Computed values

Calculations on tetragonal Hf<sub>2</sub>Si (332) in I4/mcm with DFT-LDA yield a work function Φ of 4.30 eV. Calculations on Sc4Te4Se in C2/m with r2SCAN+rVV10 yield a magnetic moment per atom of 0.00 μB/atom. With HSE, we obtain for Ba15SrCu32O32 in I-4m2 a magnetic moment per atom of 0.00 μB/atom. Calculations on tetragonal HfZrC<sub>2</sub> in P4/mmm with r2SCAN+rVV10 yield an elongation of the Wulff shape of 1.01, a flatness of the crystal's equilibrium form of 1, a mean surface energy of the equilibrium morphology of 2.06 J/m^2, a formation energy of a 5-nanometer particle of -0.830 eV per atom and an equilibrium crystal shape (ECS) sphericity Ψ of 0.81. Calculations on trigonal PbNi<sub>2</sub>F<sub>6</sub> in P-31m with r2SCAN+U yield an elongation of the Wulff shape of 1, a flatness of the crystal's equilibrium form of 1.07, a mean surface energy of the equilibrium morphology of 0.51 J/m^2, a formation energy of a 5-nanometer particle of -2.326 eV per atom and an equilibrium crystal shape (ECS) sphericity Ψ of 0.908. With r²SCAN, we obtain for tetragonal Ba<sub>2</sub>MgSi<sub>2</sub>O<sub>7</sub> a G of 44 GPa and an elastic modulus of 113 GPa. With the study of doping limits (r2SCAN+rVV10, against HSE06's band edges), we obtain for orthorhombic Pb<sub>4</sub>TeCl<sub>6</sub> in Imm2 an upper limit of the Fermi level under n-type doping, measured down from the CBM of 0.58 eV and an E<sub>pin</sub>(p-type) − E<sub>VBM</sub> of 1.15 eV. With r²SCAN, we obtain for L12 LuAl3 in Pm-3m a crystallographic density D<sub>x</sub> of 5.91 g/cm3, an energy relative to competing phases of -42 meV per atom, a cohesion energy of 4.23 eV per atom and a N(E<sub>F</sub>) of 0.28 per eV per atom. Calculations on Sn₂Ni₂Nd in No. 129 with r²SCAN yield an E<sub>f</sub> of -0.55 eV per atom. Calculations on In in I4/mmm with r²SCAN yield an E<sub>f</sub> of 0.00 eV per atom. Calculations on orthorhombic Gd<sub>3</sub>Pd<sub>2</sub> (120) in Pbam with r²SCAN yield an E<sub>ad</sub> of H using r²SCAN of -1.02 eV, an E<sub>ad</sub> of N using r²SCAN of -3.06 eV and an E<sub>ads</sub>(H) − E<sub>ads</sub>(N) (r2SCAN) of 2.041 eV. Calculations on Tb2PtAl4Si2 in I4/mmm with r²SCAN yield a G of 65 GPa and an elastic modulus of 161 GPa. Calculations on cubic Pb<sub>31</sub>GeSe<sub>32</sub> in Pm-3m (spin polarization neglected) with r2SCAN+rVV10 yield a crystallographic density D<sub>x</sub> of 8.15 g/cm3 and a cohesion energy of 3.57 eV per atom. Calculations on monoclinic Ca<sub>4</sub>LaO(BO<sub>3</sub>)<sub>3</sub> in Cm with HSE yield a calculated energy band gap of 6.06 eV. With r2SCAN+U, we obtain for Ni8AlB15O32 in P1 an E<sub>f</sub> of -2.27 eV per atom. Calculations on tetragonal Nb<sub>4</sub>VSi<sub>3</sub> in I4/mcm with r²SCAN yield a G of 135 GPa and an elastic modulus of 333 GPa. With r²SCAN, we obtain for cubic Ba<sub>2</sub>HfTiO<sub>6</sub> in Fm-3m a bulk elastic modulus of 176 GPa. With a search for surface states (r2SCAN), we obtain for orthorhombic LaZn<sub>3</sub>As<sub>3</sub> in Pnma (remark: may differ on a face or cut of like energy) a calculated extent of unoccupied surface states into the band gap of 0.00 eV, a calculated energy by which filled surface states extend into the bandgap of 0.00 eV and a calculated total in-gap energy width of surface states of 0.00 eV. With r2SCAN+rVV10, we obtain for monoclinic KAlF<sub>4</sub> in P2<sub>1</sub>/m a magnetic moment per atom of 0.00 μB/atom. Calculations on monoclinic Sr<sub>3</sub>MgSi<sub>2</sub>O<sub>8</sub> (001) in C2/c with r²SCAN yield an E<sub>surf</sub> of 1.12 J/m^2. Calculations on clinopyroxene MgGeO<sub>3</sub> (110) with band alignment (HSE06, as a correction to r2SCAN) yield a HSE06 CBO vs. InP of 0.63 eV, a HSE06 valence band offset (hole barrier) from InP of 2.61 eV and a lower of the electron and hole barriers from InP (HSE06, most stable facet) of 0.63 eV. Calculations on rhombohedral MgSnO<sub>3</sub> (11-20) in R3c (against: GaN) with band alignment (HSE06, as a correction to r2SCAN+rVV10) yield a HSE06 CBO vs. GaN of -1.70 eV, a HSE06 valence band offset (hole barrier) from GaN of 2.65 eV and a minimum band offset relative to GaN (HSE06) of -1.70 eV. With r2SCAN+rVV10, we obtain for orthorhombic BiAlO<sub>3</sub> (100) in Pcca an E<sub>surf</sub> of 0.82 J/m^2. Calculations on tetragonal Zr<sub>2</sub>Be<sub>2</sub>Zn in P4/mbm with r²SCAN yield a magnetic moment per atom of 0.00 μB/atom. Calculations on cubic Cd<sub>4</sub>Te<sub>3</sub>S in P-43m with HSE06 with spin-orbit coupling where it matters, averaged at 300 K, over all directions yield a HSE06 mean hole effective mass m<sub>h</sub>* of 0.60 m_e. Calculations on NaSbSe2 in I41/amd (no spin) with r²SCAN yield an E<sub>f</sub> of -0.71 eV per atom. Calculations on a neutral Fe-site vacancy in orthorhombic Fe<sub>2</sub>CoPt<sub>5</sub> in Pbam (Fe-rich limit) with r²SCAN yield an energy of formation of 1.74 eV. Calculations on monoclinic SiSe in P2<sub>1</sub>/c with r²SCAN yield a G of 15 GPa and an elastic modulus of 35 GPa. Calculations on Li2HgHfF8 in I-4 with HSE yield a calculated smallest direct band-gap energy E<sub>g</sub>,dir of 6.30 eV. With r²SCAN, we obtain for an interstitial Al atom in hexagonal Sc<sub>5</sub>Si<sub>3</sub> in P6<sub>3</sub>/mcm (remark: with one Si atom pushed out of its site) an insertion voltage V<sub>ins</sub> (one Al atom added) of -0.41 V and a volume occupied by a single inserted Al atom of 20.9 Å^3. With r²SCAN, we obtain for KGaTe2 in Fdd2 a crystallographic density D<sub>x</sub> of 4.12 g/cm3 and a cohesion energy of 2.87 eV per atom. With r2SCAN+rVV10, we obtain for orthorhombic K<sub>2</sub>ZnO<sub>2</sub> (010) in Ibam an electron affinity at the semilocal level of 0.03 eV and a semi-local DFT ionization potential (IP) of 2.73 eV.